DFT results

r2SCAN+rVV10 run on otherwise clean Si(001)-(2×1) surface, reaction GeH2* → GeH* + H* (decomposition of an adsorbed fragment; the group's H moves to a surface Si atom that is bonded to its site) bridging neighbouring atoms of two dimers in one row (Si and Si), 2.36 nm² supercell (remark: this method missed its lab check on barriers; a state with two lone dangling bonds may have a lower, spin-polarized form) finished: activation barrier = 0.81 eV, reverse activation barrier E_a(rev) = 0.94 eV
rev-vdW-DF2//r2SCAN+rVV10 run on amorphous SiO2 surface bearing 4.1 OH groups per nm², reaction PhCOOH → C7H5O2* + H* (by O-H scission, opening one of the surface's Si-O bonds; PhCOOH = benzoic acid), surface cell area 1.45 nm² (remark: r2SCAN+rVV10 missed its lab check on barriers; one patch of a glass that a learned potential made; the slab has a lower form) finished: energy barrier with respect to the adsorbed state = 1.21 eV, TS energy relative to separated reactants = -0.15 eV